Simulation summary

With DFT-r2SCAN, we obtain for SrPd2InGa2 in P-3m1, no. 164 an imaginary part of the dielectric constant due to interband transitions at 3 eV of 8.3 and an imaginary part of the dielectric constant due to interband transitions at 5 eV of 4.8.
Calculations on RbCeF5 in C2/c, no. 15 with DFT-r2SCAN yield a me* at 4° from c of 19 m₀.
With DFT-r2SCAN, we obtain for NbRhSi in Pnma, no. 62 an imaginary part of the dielectric constant due to interband transitions at 0.5 eV of 46, an imaginary part of the dielectric constant due to interband transitions at 0.75 eV of 47, an imaginary part of the dielectric constant due to interband transitions at 1 eV of 32, an imaginary part of the dielectric constant due to interband transitions at 1.25 eV of 34, an imaginary part of the dielectric constant due to interband transitions at 1.5 eV of 37 and an imaginary part of the dielectric constant due to interband transitions at 2 eV of 28.
With DFT-r2SCAN, we obtain for LaMgGa4 in P6/mmm, no. 191 an average Bader volume per La atom of 24.1 Å3, an average Bader volume per Mg atom of 6.6 Å3 and an average Bader volume per Ga atom of 22.9 Å3.